DFT-r2SCAN gives the Si-site vacancy in the interface region of SiO2 on a 4H-SiC(1-100) substrate (5.6 Å into the 4H-SiC from interface 2, at a site bonded to 4 C) (remark: one site in one model; a metastable level in HSE06; the defect moves or rebonds away from this site; the same calculation in HSE06 missed its lab check) a transition level above valence band of 4H-SiC (+1/0) of 1.67 eV and a transition level above valence band of 4H-SiC (0/-1) of 1.18 eV.